Simulation summary

Crystal, System, Functional, Remark, Result
"asymmetric coincidence-site-lattice GB in bcc Mo, Σ = 75, 52.2°, (3 -4 0)/(2 -11 10), with F interstitial", "position 67 in the MLIP stability order of 129 sites (most stable = 1), coverage of 0.67 solute atoms per nm²", DFT-PBEsol, not checked against measurements, "binding energy relative to the solute's most stable bulk Mo site, negative when bound -0.97 eV"
a-In-Ga-O (cation ratio In:Ga = 1:2), "13 O atoms (those within 4 Å of the defect) at an O vacancy (charge 0; the missing O was bonded to 2 In and 1 Ga; nearest metals Ga at 1.6 Å, In at 1.9 Å, In at 2.4 Å, Ga at 3.0 Å and Ga at 3.4 Å)", DFT (r2SCAN), not checked against measurements; a learned potential made the glass, mean initial-state O 1s core-level shift (CLS) in binding energy vs. the same atoms without the defect -0.08 eV
0°-aligned WSe2 bilayer undergoing interlayer slip from AbA-BcB to AbA-CaC stacking, "biaxial strain of +1%, stacking sequence read from the bottom up, capital letters denote anions", DFT (LDA), not checked against measurements, energy per unit length of a shear soliton (FK model) 1.041 eV/nm; Frenkel-Kontorova tensile soliton energy 1.624 eV/nm; tensile domain wall thickness in the FK model 5.76 nm
Ce-doped polar orthorhombic Hf0.5Zr0.5O2 (Pca2₁) with Ce on 6.25% of cation sites, "+2% biaxial strain relative to the polar phase's (001) plane, lowest-energy orientation for this phase, one Hf15Zr15Ce2O64 SQS cell", HSE06 on r2SCAN+rVV10 geometries, not checked against measurements, "HOMO offset relative to the polar Pca2_1 film, with levels aligned at the anions -0.01 eV; CBM position referenced to the CBM of the polar Pca21 film, using anion alignment 0.05 eV"